ZnGaInO4 in #160 / MACE-MPA-0+D3(BJ) (machine-learned potential) / volume: 12.0 Å³/atom